First-principles data

## hydrogen-passivated Si0.5Ge0.5(100)-(2×1) surface with a single H on every dimer atom, reaction Si-H* + Si3H8 → Si-SiH(SiH3)2* + H2, 1.22 nm² cell
r2SCAN+rVV10 results
remark: not checked against measurements; one random arrangement of the alloy
E(adsorbed products) − E(separated reactants): -0.54 eV
reaction energy to the fully separated products, referenced to the separated reactants: -0.49 eV
product desorption energy: 0.05 eV

## amorphous HfO2 at 6.7 OH·nm⁻² bearing the O-Ru(C6H6)(chd·H)* species left when Ru(C6H6)(chd) reacts with O-H* and the H goes onto the chd ring, reaction Ru(C6H6)(chd·H)* + H2 → Ru(chd·H)(H2)* + C6H6 (with the co-reactant's H-H bond parted), 1.19 nm² cell, gas at 10 Pa
transition-state theory on ωB97M-V//r2SCAN+rVV10 results
remark: not checked against measurements; a lower path may exist; a structure isn't fully relaxed; one patch of a glass that a learned potential made; the saddle may be that of another motion; with estimated vibrations
log10 of the net rate per site in s⁻¹ at 150 °C, for this reaction in the absence of competing ones: -14.4
log10 of the net rate per site in s⁻¹ at 250 °C, for this reaction in the absence of competing ones: -11.0
log10 of the net rate per site in s⁻¹ at 350 °C, for this reaction in the absence of competing ones: -8.7
log10 of the net rate per site in s⁻¹ at 450 °C, for this reaction in the absence of competing ones: -7.0

## hydroxylated hexagonal La2O3(0001), with 10.0 OH per nm², reaction [C6H6N]* + HfCl4 → Cl* + [C6H6N]HfCl3 at a full inhibitor layer of aniline (bound by aniline + OH* → C6H6N* + H2O; 3.3 per nm²), 1.20 nm² cell, gas at 10 Pa
transition-state theory on rev-vdW-DF2//r2SCAN+rVV10 results
remark: not checked against measurements; in the adsorbed product the ligand only bridges to the surface; other bonds change too; the slab has a lower form; the surface has many forms, and lower ones may exist; with estimated vibrations
activation energy from the local Arrhenius slope for gaseous product desorption at 250 °C: 1.01 eV
log10 of the rate coefficient for desorption of the gaseous product in s⁻¹ at 250 °C: 11.0

## bare Mo(110), reaction C12H28NSi* → CH2* + C11H26NSi* at a full inhibitor layer of (dimethylamino)dimethyl(octyl)silane (bound by SiMe2(nOct)(NMe2) → SiC12H28N* + ½ H2; 2.6 per nm²), 1.54 nm² cell
optB88-vdW//r2SCAN+rVV10 results
remark: r2SCAN+rVV10 missed its lab check on layers' densities and losses; the products may lie far above their lowest places
ΔE_rxn to the adsorbed products: 0.38 eV

## TiN(111), with a full layer of F in the places of the next N, reaction F* + HfCp(NMe2)3 → NMe2* + Hf(C5H5)F(NMe2)2 (HfCp(NMe2)3 = (cyclopentadienyl)tris(dimethylamido)hafnium), 0.93 nm² cell, gas at 10 Pa
transition-state theory on r2SCAN+rVV10 results
remark: not checked against measurements
activation energy from the local Arrhenius slope for gaseous product desorption at 250 °C: 0.62 eV
log10 of the pre-exponential of the product desorption step in s⁻¹ at 250 °C: 18.5
log10 of the rate coefficient for desorption of the gaseous product in s⁻¹ at 250 °C: 12.5

## bare Ru(0001), H2 adsorbed on a full inhibitor layer of pivalic acid (bound by tBuCOOH → C5H9O2* + ½ H2; 3.8 per nm²), 1.57 nm² cell
transition-state theory on r2SCAN+rVV10 results
remark: this method missed its lab check on layers' densities and losses; a bond of the adsorbed molecule is much longer than in the gas
E_a(molecular desorption, 250 °C) in the Arrhenius rate law: 0.57 eV
log10 of the pre-exponential factor for molecular desorption in s⁻¹ at 250 °C: 14.9
decadic logarithm of the molecular desorption rate constant in s⁻¹ at 150 °C: 8.1
decadic logarithm of the molecular desorption rate constant in s⁻¹ at 250 °C: 9.4
decadic logarithm of the molecular desorption rate constant in s⁻¹ at 350 °C: 10.3
decadic logarithm of the molecular desorption rate constant in s⁻¹ at 450 °C: 10.9

## amorphous MoO3 with 4.1 OH per nm² (a model of molybdenum's native oxide), tetrakis(dimethylamido)hafnium adsorbed on a full inhibitor layer of bis(dimethylamino)dimethylsilane (bound by SiMe2(NMe2)2 + H* → SiC4H12N* + C2H7N; 2.0 per nm²), less one molecule per cell,, 1.46 nm² cell
transition-state theory on optB88-vdW//r2SCAN+rVV10 results
remark: not checked against measurements; its electronic state is in doubt; one patch of a glass that a learned potential made; with estimated vibrations
E_a(molecular desorption, 250 °C) in the Arrhenius rate law: 2.00 eV
decadic logarithm of the molecular desorption rate constant in s⁻¹ at 150 °C: -3.5
decadic logarithm of the molecular desorption rate constant in s⁻¹ at 250 °C: 1.1
decadic logarithm of the molecular desorption rate constant in s⁻¹ at 350 °C: 4.2

## β-Si3N4(0001) with 6.0 OH and 6.0 NH per nm², carrying the product of O-H* + Ru(dmpd)2 → O-Ru(dmpd)* + Hdmpd, reaction Ru(dmpd)* + H2 → RuH(dmpd)* + H* (with that H on an atom that held the fragment), 1.50 nm² cell, gas at 10 Pa
transition-state theory on rev-vdW-DF2//r2SCAN+rVV10 results
remark: not checked against measurements; the precursor's own reaction is doubtful; the product can fall back, so it assumes a further step that takes 1 s; the slab has a lower form
log10 of the net rate per site in s⁻¹ at 150 °C, for this reaction in the absence of competing ones: -14.1
log10 of the net rate per site in s⁻¹ at 250 °C, for this reaction in the absence of competing ones: -13.5
log10 of the net rate per site in s⁻¹ at 350 °C, for this reaction in the absence of competing ones: -13.1
log10 of the net rate per site in s⁻¹ at 450 °C, for this reaction in the absence of competing ones: -12.8

## bare cobalt(0001), reaction Ru(acac)2(CO)2 → C12H13O6Ru* + H* (by C-H scission; Ru(acac)2(CO)2 = bis(acetylacetonato)dicarbonylruthenium), 1.47 nm² cell
RPBE//r2SCAN+rVV10 results
remark: r2SCAN+rVV10 missed its lab check on barriers; a higher saddle may lie on the way; an unconfirmed saddle
saddle-point energy relative to the isolated reactants: 2.78 eV

## a-Al2O3 (7.2 OH/nm²), reaction O-H* + MoO2Cl2 → O-MoO2Cl* + HCl at a full inhibitor layer of trimethoxy(phenyl)silane (bound by SiPh(OMe)3 + H* → SiC8H11O2* + CH4O; 1.8 per nm²), 1.11 nm² cell, gas at 10 Pa
transition-state theory on rev-vdW-DF2//r2SCAN+rVV10 results
remark: not checked against measurements; one patch of a glass that a learned potential made; the slab has a lower form; with estimated vibrations
log10 of the net rate per site in s⁻¹ at 250 °C, for this reaction in the absence of competing ones: -4.6
log10 of the net rate per site in s⁻¹ at 400 °C, for this reaction in the absence of competing ones: -3.9
log10 of the net rate per site in s⁻¹ at 550 °C, for this reaction in the absence of competing ones: -3.4

## disordered RuO2 on Ru(0001) with an OH density of 3.8 nm⁻² (ruthenium native-oxide model), reaction O-H* + Hf(NMe2)4 → O-Hf(NMe2)3* + HNMe2 (Hf(NMe2)4 = tetrakis(dimethylamido)hafnium) at a full inhibitor layer of 3-hexyne (bound by hexyne → C6H10*; 0.6 per nm²), 1.57 nm² cell, gas at 10 Pa
transition-state theory on optB88-vdW//r2SCAN+rVV10 results
remark: not checked against measurements; an unconfirmed saddle; its electronic state is in doubt; one patch of a glass that a learned potential made; the separated products may be too high; with estimated vibrations
log10 of the net rate per site in s⁻¹ at 150 °C, for this reaction in the absence of competing ones: 4.1
log10 of the net rate per site in s⁻¹ at 250 °C, for this reaction in the absence of competing ones: 4.1
log10 of the net rate per site in s⁻¹ at 350 °C, for this reaction in the absence of competing ones: 4.0

## bare tungsten(110), reaction Zr(NMe2)4 → C8H23N4Zr* + H* (by C-H scission; Zr(NMe2)4 = tetrakis(dimethylamido)zirconium) at a full inhibitor layer of butanethiol (bound by BuSH → C4H9S* + ½ H2; 6.1 per nm²), less one molecule per cell,, 1.48 nm² cell
optB88-vdW//r2SCAN+rVV10 results
remark: not checked against measurements; from a constrained structure, not a true saddle; the reference layer relaxed to a lower form
saddle-point energy relative to the isolated reactants: 3.45 eV
E_a from the adsorbed state: 4.35 eV
ΔE‡ shift of the TS level by the inhibitor (inhibited − uninhibited, best site on each): 6.54 eV

## bare copper(111), reaction Ta(NtBu)(NMe2)3 → C10H26N4Ta* + H* (by C-H scission; Ta(NtBu)(NMe2)3 = (tert-butylimido)tris(dimethylamido)tantalum), 1.48 nm² cell, gas at 10 Pa
transition-state theory on optB88-vdW//r2SCAN+rVV10 results
remark: r2SCAN+rVV10 missed its lab check on sticking probabilities
E_a(from adsorbed state, 250 °C) in the Arrhenius rate law: 0.86 eV
log10(k/s⁻¹) from the adsorbed state at 250 °C: 5.8
log10(k_rev/s⁻¹) at 250 °C: 9.9
log10 of the reaction probability per surface collision at 250 °C: -2.2

## clean C54-TiSi2(001) surface, reaction Hf(MeCp)2Me2 → Hf(MeCp)2Me* + Me* (Hf(MeCp)2Me2 = dimethylbis(methylcyclopentadienyl)hafnium), 1.57 nm² cell
rev-vdW-DF2//r2SCAN+rVV10 results
remark: not checked against measurements; its electronic state is in doubt; other bonds change too; the slab has a lower form
E(adsorbed products) − E(separated reactants): -1.90 eV

## (2×1)-reconstructed Si(100) with each dimer capped by one NH2 and one H (NH2 groups all on the same side of the row), reaction [C4H9S]* + Ru(tmm)(CO)3 → [C4H9S]Ru(tmm)(CO)2* + CO (Ru(tmm)(CO)3 = tricarbonyl(trimethylenemethane)ruthenium) at a full inhibitor layer of butanethiol (bound by BuSH + NH2* → C4H9S* + NH3; 3.4 per nm²), less one molecule per cell,, 1.18 nm² cell, gas at 10 Pa
transition-state theory on r2SCAN+rVV10 results
remark: not checked against measurements; an unconfirmed saddle; the separated products may be too high; with estimated vibrations
log10 of the net rate per site in s⁻¹ at 150 °C, for this reaction in the absence of competing ones: -16.4
log10 of the net rate per site in s⁻¹ at 250 °C, for this reaction in the absence of competing ones: -13.3
log10 of the net rate per site in s⁻¹ at 350 °C, for this reaction in the absence of competing ones: -11.1

## amorphous WO3 with 4.1 OH/nm² (model of the native oxide on W), reaction O-H* + Si(nPr)(OMe)3 → O-Si(nPr)(OMe)2* + MeOH (Si(nPr)(OMe)3 = trimethoxy(propyl)silane), 1.46 nm² cell
ωB97M-V//r2SCAN+rVV10 results
remark: r2SCAN+rVV10 missed its lab check on barriers; a higher saddle may lie on the way; an approximate top, which may be no true saddle; one patch of a glass that a learned potential made
E_a from the adsorbed state: 0.69 eV
saddle-point energy relative to the isolated reactants: -0.57 eV